Calculated properties

According to PET-OMat-S (machine-learned potential), WC-type MoP (biaxially strained by -1% in the (11-20) plane) has an energy relative to the unstrained structure of 4.086 meV per atom and a mean in-plane stress σ$_∥$ (positive = tensile) of -4.667 GPa.
At the DFT-PBEsol level, ZnO (+1% axial strain along [1-100] at fixed cross-section) shows an energy relative to the unstrained structure of 0.739 meV per atom and a uniaxial stress (tension positive) of 2.007 GPa.
According to DFT-PBEsol, Na2YBiTe3Se (Pm) (+1% biaxial strain in the (010) plane) has an energy relative to the unstrained structure of 1.156 meV per atom and a mean in-plane stress σ$_∥$ (positive = tensile) of 0.606 GPa.
At the DFT-PBEsol level, ZnO2 (Pa-3) (+2% biaxial strain in the (001) plane) shows an energy relative to the unstrained structure of 5.588 meV per atom and a mean in-plane stress σ$_∥$ (positive = tensile) of 4.428 GPa.
At the DFT-PBEsol level, InAl2N3 (P-3m1) (-0.8% uniaxial strain along [11-20]) shows an energy relative to the unstrained structure of 0.817 meV per atom and a uniaxial stress (tension positive) of -3.164 GPa.
According to r2SCAN+D3(BJ), 3R-MoS$_2$ (R3m, #160) (uniaxial strain ε = -1% along [1-100]) has an energy relative to the unstrained structure of 1.230 meV per atom and a uniaxial stress (tension positive) of -2.213 GPa.
According to rSCAN, ordered Sn$_{0.125}$Si$_{0.875}$ (P-4m2, #115) (biaxially strained by +2.4% in the (001) plane, cell otherwise fixed) has an energy relative to the unstrained structure of 15.12 meV per atom and a mean in-plane stress σ$_∥$ (positive = tensile) of 4.450 GPa.
At the PET-OMat-S (machine-learned potential) level, CuNiO$_2$ (C2/m, #12) (biaxially strained by -1% in the (001) plane) shows an energy relative to the unstrained structure of 1.702 meV per atom and a mean in-plane stress σ$_∥$ (positive = tensile) of -2.750 GPa.
According to DFT-r2SCAN, Mg2C3 (C2/m) (+3% biaxial strain in the (100) plane, other dimensions held) has an energy relative to the unstrained structure of 13.53 meV per atom and a mean in-plane stress σ$_∥$ (positive = tensile) of 6.210 GPa.
According to MS2, InAlPAs (R3m, #160) (biaxially strained by +1% in the (0001) plane, cell otherwise fixed) has an energy relative to the unstrained structure of 2.632 meV per atom and a mean in-plane stress σ$_∥$ (positive = tensile) of 1.721 GPa.
According to PET-MAD-S 1.6 (machine-learned potential), Y$_6$C$_3$Se$_2$S (C2/m, #12) (biaxially strained by +1.5% in the (001) plane, cell otherwise fixed) has an energy relative to the unstrained structure of 6.211 meV per atom and a mean in-plane stress σ$_∥$ (positive = tensile) of 3.248 GPa.
According to SevenNet-0 (machine-learned potential), Mg$_6$TiO$_8$ (Fm-3m, #225) (+1.5% axial strain along [001] at fixed cross-section) has an energy relative to the unstrained structure of 1.398 meV per atom and a uniaxial stress (tension positive) of 2.806 GPa.
According to Stillinger-Weber (force field), 8H-ZnS (P6$_3$mc, #186) (biaxially strained by -1.2% in the (10-10) plane) has an energy relative to the unstrained structure of 1.894 meV per atom and a mean in-plane stress σ$_∥$ (positive = tensile) of -1.366 GPa.
According to DFT-r2SCAN, Hf$_3$BN$_2$ (Immm, #71) (biaxially strained by -2.25% in the (001) plane) (remark: doubtful) has an energy relative to the unstrained structure of 21.81 meV per atom.
At the vdW-DF2 level, Be$_2$Hg$_2$STe$_3$ (Pmm2, #25) (biaxially strained by -3% in the (001) plane) shows an energy relative to the unstrained structure of 9.677 meV per atom and a mean in-plane stress σ$_∥$ (positive = tensile) of -1.671 GPa.
According to DFT-PBEsol, Sc$_2$SiGeO$_7$ (Cm, #8) (biaxially strained by -2.25% in the (001) plane, cell otherwise fixed) has an energy relative to the unstrained structure of 12.16 meV per atom and a mean in-plane stress σ$_∥$ (positive = tensile) of -7.531 GPa.
According to vdW-DF3-opt2, GePTe$_3$ (R-3, #148) (biaxially strained by +3% in the (0001) plane) has an energy relative to the unstrained structure of 11.70 meV per atom and a mean in-plane stress σ$_∥$ (positive = tensile) of 2.110 GPa.
At the optB88-vdW level, Al$_4$PAsSb$_2$ (R3m, #160) (+2.4% [1-100]/[11-20] shear strain) shows an energy relative to the unstrained structure of 1.809 meV per atom and a shear component of the stress tensor of 0.927 GPa.
At the DFT-PBEsol level, Si (Ia-3, #206) (biaxially strained by -2% in the (001) plane) shows an energy relative to the unstrained structure of 8.822 meV per atom and a mean in-plane stress σ$_∥$ (positive = tensile) of -4.043 GPa.
According to DFT-PBEsol, ordered AgBr$_{0.2}$I$_{0.8}$ (I4/mmm, #139) (biaxially strained by +2% in the (110) plane) has an energy relative to the unstrained structure of 4.464 meV per atom and a mean in-plane stress σ$_∥$ (positive = tensile) of 1.283 GPa.
At the PET-OMAD-S (machine-learned potential) level, GaAl5PAs5 (P3m1) (+1.2% biaxial strain in the (0001) plane) shows an energy relative to the unstrained structure of 3.150 meV per atom and a mean in-plane stress σ$_∥$ (positive = tensile) of 1.847 GPa.
According to MACE-MPA-0 (machine-learned potential), GaAl$_2$N$_3$ (P-3m1, #164) (uniaxial strain ε = -1% along [11-20]) has an energy relative to the unstrained structure of 1.134 meV per atom and a uniaxial stress (tension positive) of -4.196 GPa.
According to PET-MAD-S 1.6+D3(BJ) (machine-learned potential), InAlGa2TeSe3 (Cm) (-0.8% biaxial strain in the (100) plane) has an energy relative to the unstrained structure of 1.113 meV per atom and a mean in-plane stress σ$_∥$ (positive = tensile) of -0.803 GPa.
According to PET-OMat-S (machine-learned potential), ilmenite-type MnNiO$_3$ (biaxially strained by -2% in the (0001) plane) has an energy relative to the unstrained structure of 8.741 meV per atom and a mean in-plane stress σ$_∥$ (positive = tensile) of -7.274 GPa.
At the PBEsol+D3(BJ) level, GaAl$_3$P$_2$Bi$_2$ (R3m, #160) (biaxially strained by -1.5% in the (0001) plane) shows an energy relative to the unstrained structure of 4.594 meV per atom and a mean in-plane stress σ$_∥$ (positive = tensile) of -1.993 GPa.
At the DFT-r2SCAN level, orthorhombic V$_2$O$_5$ (Pmmn, #59) (biaxially strained by +3% in the (100) plane, cell otherwise fixed) shows an energy relative to the unstrained structure of 10.40 meV per atom and a mean in-plane stress σ$_∥$ (positive = tensile) of 4.013 GPa.
According to vdW-DF-C09, half-Heusler TiIrAs (F-43m, #216) (biaxially strained by +0.5% in the (001) plane) has an energy relative to the unstrained structure of 0.523 meV per atom and a mean in-plane stress σ$_∥$ (positive = tensile) of 0.986 GPa.
According to revTPSS, InAl$_3$Sb$_2$P$_2$ (P3m1, #156) (uniaxial strain ε = +1.5% along [1-100]) has an energy relative to the unstrained structure of 1.473 meV per atom and a uniaxial stress (tension positive) of 1.280 GPa.
According to DFT-PBEsol, CuInSiS$_4$ (I-4, #82) (biaxially strained by +0.5% in the (001) plane) has an energy relative to the unstrained structure of 0.142 meV per atom and a mean in-plane stress σ$_∥$ (positive = tensile) of 0.215 GPa.
According to SevenNet-0 (machine-learned potential), GeO2 (Pna21) (+1% uniaxial strain along [100], other dimensions held) has an energy relative to the unstrained structure of 0.252 meV per atom and a uniaxial stress (tension positive) of 0.501 GPa.
At the DFT-r2SCAN level, epsilon-Ag$_3$Sn (Pmmn, #59) (biaxially strained by +2% in the (001) plane) (remark: doubtful) shows an energy relative to the unstrained structure of 4.985 meV per atom.
At the rev-vdW-DF2 level, AlSiS (R-3m) (+1.5% biaxial strain in the (0001) plane) shows an energy relative to the unstrained structure of 4.308 meV per atom and a mean in-plane stress σ$_∥$ (positive = tensile) of 2.091 GPa.